DFT results

amorphous InGaZnO4 cooled from the melt at 3 K/ps, In atom (bonded to 6 O; to 5 O without the defect; 3.75 Å from the defect) at an O vacancy (charge +2; the missing O was bonded to 1 In, 1 Ga and 1 Zn; nearest metals Ga at 2.2 Å, In at 2.3 Å, Zn at 2.3 Å, Zn at 2.7 Å and Zn at 3.2 Å) / HSE06 on r2SCAN geometries (remark: such values missed their lab check, which had only other elements; a learned potential made the glass) / C_Q (e²qQ/h) of ¹¹⁵In 294 MHz
a-In–Ga–Zn–O with cation ratio In:Ga:Zn = 3:1:1, In atom (bonded to 6 O; 3.69 Å from the defect) at an O vacancy holding two H (charge 0; as two H on metals; the missing O was bonded to 2 In and 2 Zn; nearest metals Zn at 1.9 Å, In at 2.2 Å, Zn at 2.5 Å, In at 2.5 Å and Zn at 3.0 Å) / DFT-r2SCAN (remark: such values missed their lab check, which had only other elements; a learned potential made the glass) / C_Q (e²qQ/h) of ¹¹⁵In -131 MHz / electric field gradient asymmetry parameter 0.32